With r2SCAN with HSE06 band edges, we obtain for a Ba-on-Sc antisite defect in monoclinic BaSc2Si3O10 [#11] (optimal growth conditions for forming the defect) (remark: further charges may be stable) a formation energy at the VBM for charge state 0 of 2.91 eV and a formation energy at the VBM for charge state -1 of 4.51 eV.

With r2SCAN+rVV10 with HSE06 band edges, we obtain for a substitutional F impurity at the Se site in tetradymite-type Bi2Te2Se (optimal growth conditions for forming the defect) (remark: further charges may be stable) a formation energy at the VBM for charge state -1 of 2.08 eV.

Calculations on Ni on Nb's site in InNbO4 [C2/m] (in the growth that favours it most) with r2SCAN with HSE06 band edges (remark: further charges may be stable) yield a formation energy at the VBM for charge state +3 of 1.23 eV, a formation energy at the VBM for charge state +2 of 1.59 eV, a formation energy at the VBM for charge state +1 of 2.73 eV, a formation energy at the VBM for charge state 0 of 4.63 eV, a formation energy at the VBM for charge state -1 of 6.44 eV and a formation energy at the VBM for charge state -2 of 8.57 eV.

Calculations on La on Bi's site in Bi2O2(SeO4) [Ccce] (in equilibrium with the phases into which the crystal would decompose) with r2SCAN with HSE06 band edges yield a formation energy at the VBM for charge state 0 of 0.15 eV.

Calculations on the Ba self-interstitial in scheelite-type BaMoO4 (optimal growth conditions for forming the defect) with r2SCAN with HSE06 band edges (remark: further charges may be stable) yield a formation energy at the VBM for charge state +2 of -3.92 eV, a formation energy at the VBM for charge state +1 of 0.15 eV and a formation energy at the VBM for charge state 0 of 4.83 eV.

Calculations on a Hf-on-Zr antisite defect in triclinic Hf7ZrO16 [#2] (optimal growth conditions for forming the defect) with r2SCAN with HSE06 band edges (remark: further charges may be stable) yield a formation energy at the VBM for charge state 0 of -0.01 eV.

With r2SCAN with HSE06 band edges, we obtain for a substitutional N impurity at the O site in tetragonal SrLaGaO4 [#107] (4b position, fractional coordinates 0, 0.5, 0.15, optimal growth conditions for forming the defect) a formation energy at the VBM for charge state +2 of -0.41 eV.

Calculations on a substitutional Ni impurity at the Ga site in monoclinic Ga4TiO8 [#12] (Wyckoff position 4i (0.24, 0, 0.64), at the chemical potential limit that most favours the defect) with r2SCAN with HSE06 band edges (remark: further charges may be stable) yield a formation energy at the VBM for charge state +1 of -0.80 eV.